DFT results

crystal, symmetry, case, method, remark, surface energy [J/m2]
Ba2NiO4, I4/mmm, "(001) surface, 6.4 Å film", r²SCAN+rVV10, -, 0.50
KIrF6 (potassium hexafluoroiridate(V)), "R-3m, no. 166", "(11-20) slab, 7.6 Å film", PBEsol, -, 0.06
intermetallic Mg2Au4CuSn(10-10) slab, "R-3m, no. 166", 5.3 Å film, PET-OMat-S (machine-learned potential), -, 0.65
sodium lithium lead antimonide (Na2Li2PbSb2), "R-3m, no. 166", "(0001) slab, 8.4 Å film", optB88-vdW, doubtful: it includes the strain energy of another functional's geometry, 0.29
rhodium cobalt selenide (Rh2CoSe6), "C2/m, no. 12", "(110) slab, 10.7 Å film", r2SCAN, -, 1.14
Pb5STe4, C2/m, "(100) surface, 12.9 Å film", LDA, doubtful: it includes the strain energy of another functional's geometry, 0.47
ordered Cd0.2Hg0.6Zn0.2Te(11-20) slab, "R3m, no. 160", 6.8 Å film, PET-OMat-S (machine-learned potential), -, 0.14
La2InGe, Amm2, "(010) surface, 9.2 Å film", r²SCAN+D3(BJ)-ATM, -, 1.21
niobium iron phosphide (NbFeP), "Pnma, no. 62", "(010) slab, 7.1 Å film", LDA, doubtful: it includes the strain energy of another functional's geometry, 3.44
intermetallic LiYbPb(11-20) slab, "P-6m2, no. 187", 9.7 Å film, r2SCAN, -, 0.85
rubidium sodium oxide (RbNaO), "P4/nmm, no. 129", "(100) slab, 10.1 Å film", HSE06, -, 0.39
L12 TiIr3(111) slab, "Pm-3m, no. 221", 4.4 Å film, PBEsol, -, 2.72
intermetallic Ta6W5Mo(010) slab, "Immm, no. 71", 13.6 Å film, EAM (force field), -, 2.25
intermetallic Ir3Zn2Ga(010) slab, "Cmmm, no. 65", 12.7 Å film, r2SCAN, -, 2.08
intermetallic MgPt2Ni(100) slab, "I4/mmm, no. 139", 5.9 Å film, HSE06, doubtful: it includes the strain energy of another functional's geometry, 1.77
Cs2CuAuCl2Br4(100) slab, "I4/mmm, no. 139", 7.5 Å film, r2SCAN, -, 0.15
intermetallic V8Au(101) slab, "I4/mmm, no. 139", 8.7 Å film, PET-OMat-S (machine-learned potential), -, 2.43
intermetallic Sc2PdCu2(101) slab, "I4/mmm, no. 139", 9.6 Å film, PET-OMat-S (machine-learned potential), -, 1.57
Hf3Co2Cu, P4/mmm, "(110) surface, 8.9 Å film", PET-OMat-S (machine-learned potential), -, 1.41
scandium indium nitride (Sc2InN3), "Pmmn, no. 59", "(010) slab, 6.8 Å film", HSE06, -, 1.13
Ag2HgI4 (silver tetraiodomercurate), "I-42m, no. 121", "(101) slab, 17.0 Å film", LDA, doubtful: it includes the strain energy of another functional's geometry, 0.16
intermetallic Hf3ZrIn3(0001) slab, "P63/m, no. 176", 7.5 Å film, r2SCAN, -, 1.35
ordered Ga0.5Al0.5Bi(11-20) slab, "R3m, no. 160", 9.0 Å film, PBEsol, -, 0.43
lithium barium arsenide (Li4BaAs2), "R-3m, no. 166", "(11-20) slab, 11.1 Å film", PBEsol, -, 0.78